DFT results

## Na3Tm2InSe6 in C2/m, Mn on In's site
r²SCAN+rVV10 with HSE06 band edges results
remark: 4f levels left out
(−1/0) thermodynamic transition level above the valence band edge: 0.89 eV
(−1/0) thermodynamic transition level below the conduction band edge: 1.31 eV

## ordered Ba$_{0.5}$Sr$_{0.5}$O in No. 166, iron atom occupying a strontium lattice site
r²SCAN with HSE06 band edges results
E$_{ZPL}$ (electron capture, initial charge +2): 2.57 eV
lattice reorganization energy λ (e⁻ capture, initial q = +2): 1.24 eV
avg. phonon energy (e⁻ capture at q = +2): 70 meV
S (Huang–Rhys, lower bound) for e⁻ capture at q = +2: 17.7
classical barrier for nonradiative electron capture in the +2 charge state: 0.36 eV
PL band maximum ħω_max for radiative capture of a CBM electron in charge state +2: 1.33 eV

## CeIr$_{4}$B$_{4}$ in No. 86
r2SCAN results
Ir-site V$_{zz}$: -11.9 ×10²¹ V/m²
asymmetry parameter of the electric field gradient at Ir: 0.87
Ir quadrupolar coupling constant C$_{Q}$ (absolute value): 235 MHz
highest-frequency Ir NQR line: 131 MHz

## 1T-VSe2 in P-3m1
r²SCAN + spin-orbit coupling results
selenium orbital moment m$_{orb}$ for S ∥ c: 0.004 μ_B
μ$_{orb}$ of Se (spins ∥ a): 0.010 μ_B

## RbSmO$_{2}$ in No. 166, vanadium atom occupying a samarium lattice site
DD-RSH-CAM results
remark: further charges may be stable; 4f levels left out
(+1/+2) thermodynamic transition level above the valence band edge: 2.46 eV

## rhombohedral Sb2Te3 in R-3m, electrons
r²SCAN + spin-orbit coupling results
remark: The undoped crystal's own electrons and holes change the coefficient by 10 μV/K or more up to 10¹⁸ per cm³ at 300 K, up to 10¹⁹ at 600 K and up to 10²⁰ at 900 K, and the second set's often at heavier doping and lower temperature too. Those values, of which some even have their sign reversed, hang on the gap, and on giving electrons and holes the same relaxation time. r2SCAN usually makes a gap too narrow. HSE06 gives these bands a gap of 0.04 eV
S at carrier concentration 1e+19 cm⁻³ and T = 900 K: -8 μV K⁻¹

## Y(SeO$_{3}$)F in No. 11, antisite oxygen on the fluorine sublattice
HSE06 results
(0/+1) thermodynamic transition level above the valence band edge: 0.60 eV
(0/+1) thermodynamic transition level below the conduction band edge: 4.90 eV
(−1/0) thermodynamic transition level above the valence band edge: 1.67 eV
(−1/0) thermodynamic transition level below the conduction band edge: 3.83 eV

## MnVCl$_{6}$ in No. 1
r²SCAN + spin-orbit coupling results
orbital moment of Mn with magnetisation in the [1 −0.76 −0.68] direction: -0.005 μ_B
orbital moment of V with magnetisation in the [1 −0.76 −0.68] direction: -0.013 μ_B
orbital moment of Mn with magnetisation in the [0.59 −0.64 1] direction: 0.005 μ_B
orbital moment of V with magnetisation in the [0.59 −0.64 1] direction: -0.035 μ_B

## Ga$_{3}$SiCN$_{3}$ in No. 6
r2SCAN results
root-mean-square displacement of Ga along one axis at 298 K: 0.056 Å
root-mean-square displacement of Si along one axis at 298 K: 0.051 Å
root-mean-square displacement of C along one axis at 298 K: 0.058 Å
root-mean-square displacement of N along one axis at 298 K: 0.059 Å

## Zn$_{2}$V$_{3}$O$_{8}$ in No. 1
r²SCAN+U results
formation enthalpy: -2.21 eV/atom

## La$_{4}$Ag$_{3}$Au in No. 123, 197Au Mössbauer parameters
r2SCAN results
nuclear quadrupole splitting of Au: -0.32 mm/s
Au-site V$_{zz}$: -3.02 ×10²¹ V/m²
asymmetry parameter of the electric field gradient at Au: 0.00

## C in Fd-3m, P on C's site next to P on C's site
HSE06 results
remark: P_C–P_C(-1) is lower with its parts further apart
binding energy (positive = bound) for P$_{\mathrm{C}}^{×}$ + P$_{\mathrm{C}}^{×}$ + e⁻ → (P$_{\mathrm{C}}$-P$_{\mathrm{C}}$)′: 0.32 eV

## LaTa3O9 in Pnma, W on Ta's site, site 4a at 0 0 0
r²SCAN with HSE06 band edges results
remark: further charges may be stable
(0/+1) thermodynamic transition level above the valence band edge: 3.27 eV
(0/+1) thermodynamic transition level below the conduction band edge: 1.02 eV
(−1/0) thermodynamic transition level above the valence band edge: 3.63 eV
(−1/0) thermodynamic transition level below the conduction band edge: 0.66 eV
(−2/−1) thermodynamic transition level above the valence band edge: 4.09 eV
(−2/−1) thermodynamic transition level below the conduction band edge: 0.21 eV

## MnTi$_{2}$GeO$_{6}$ in No. 146
r²SCAN+U results
root mean square atomic displacement (O, ∥ c, 298 K): 0.108 Å
square root of the mean-square displacement (MSD) of O along an axis normal to c at 298 K: 0.088 Å

## BaRhGe$_{3}$ in No. 107
r2SCAN results
colour coordinate b*: -1

## Lu$_{2}$SnAt$_{2}$ in No. 166
r²SCAN+rVV10 shifted to the HSE06 gap results
direct-transition absorption coefficient α(589 nm): 26 per μm

## Sc$_{3}$ZrFe$_{8}$ in No. 160
r²SCAN + spin-orbit coupling results
magnetic anisotropy energy (MAE): 0.0016 meV per magnetic atom

## Sr$_{5}$Ni$_{4}$Zn in No. 12
r2SCAN results
Zn-site V$_{zz}$: 6.82 ×10²¹ V/m²
asymmetry parameter of the electric field gradient at Zn: 0.70
Zn quadrupolar coupling constant C$_{Q}$ (absolute value): 20.1 MHz
highest-frequency Zn NQR line: 5.59 MHz

## ReOs$_{3}$ in No. 194
r2SCAN results
Os quadrupolar coupling constant C$_{Q}$ (absolute value): 174 MHz
highest-frequency Os NQR line: 88.7 MHz

## LaAuSi in No. 71, 197Au Mössbauer parameters
r2SCAN results
nuclear quadrupole splitting of Au: 5.15 mm/s
Au-site V$_{zz}$: 48.5 ×10²¹ V/m²
asymmetry parameter of the electric field gradient at Au: 0.06

## Sn$_{2}$Sb$_{2}$Te$_{5}$ in No. 164, negative charge carriers (e⁻)
r²SCAN + spin-orbit coupling results
remark: The undoped crystal's own electrons and holes change the coefficient by 10 μV/K or more up to 10¹⁸ per cm³ at 300 K, up to 10¹⁹ at 600 K and up to 10²⁰ at 900 K, and the second set's often at heavier doping and lower temperature too. Those values, of which some even have their sign reversed, hang on the gap, and on giving electrons and holes the same relaxation time. r2SCAN usually makes a gap too narrow. HSE06 gives these bands a gap of 0.15 eV
maximum power factor divided by relaxation time at 300 K: 18 ×10¹⁰ W/(m K² s)

## YSnTe in No. 129
r²SCAN+rVV10 results
daylight transmittance of a 10 nm film: 52 %

## Ti$_{2}$Co$_{3}$Zn in No. 123
r2SCAN results
energy above hull (E$_{hull}$): 28 meV per atom

## CaNb$_{3}$O$_{8}$ in No. 8
r2SCAN results
root-mean-square displacement of Ca along one axis at 298 K: 0.080 Å
root-mean-square displacement of Nb along one axis at 298 K: 0.070 Å
root-mean-square displacement of O along one axis at 298 K: 0.101 Å

## ordered Rb$_{0.5}$K$_{0.5}$F$_{3}$ in No. 12
r²SCAN shifted to the HSE06 gap results
refractive index extrapolated to infinite wavelength: 1.96
n(589 nm): 2.32
birefringence in the long-wavelength limit: 2.021
birefringence at 589 nm: 3.097
Abbe number: 2.0

## Rb$_{2}$AuF in No. 62
r²SCAN+rVV10 results
Au-site V$_{zz}$: -2.46 ×10²¹ V/m²
asymmetry parameter of the electric field gradient at Au: 0.21
Au quadrupolar coupling constant C$_{Q}$ (absolute value): 32.6 MHz
highest-frequency Au NQR line: 16.4 MHz

## MgB$_{9}$N in No. 166, boron vacancy, Wyck. 18h, x/a = 0.11, y/b = 0.89, z/c = 0.54
HSE06 results
(−2/−1) thermodynamic transition level above the valence band edge: 2.02 eV
(−2/−1) thermodynamic transition level below the conduction band edge: 0.35 eV

## ThFe$_{4}$P$_{12}$ in No. 204, evaluated at temperature T = 300 K
r2SCAN results
4ph percentage of the scattering rate of heat-carrying modes: 3

## Ba2BiF8 in Imm2
r2SCAN results
energy above hull (E$_{hull}$): 52 meV per atom
cohesive energy: 4.52 eV/atom
ΔE$_{f}$ with SOC: -3.256 eV/atom

## Nb$_{3}$PdAu in No. 107
r2SCAN results
Au-site V$_{zz}$: -12.5 ×10²¹ V/m²
asymmetry parameter of the electric field gradient at Au: 0.00

## La$_{2}$W$_{2}$O$_{9}$ in No. 2, vanadium atom occupying a tungsten lattice site, Wyckoff 2i, x = 0.34, y = 0.35, z = 0.8, growth conditions giving the defect its lowest formation energy
r²SCAN with HSE06 band edges results
defect formation energy E^f for a mid-gap Fermi level: 1.06 eV

## Ag$_{3}$Sb on an InAlAs$_{2}$ (001) substrate
r2SCAN results
interface energy E$_{int}$: 0.62 J m⁻²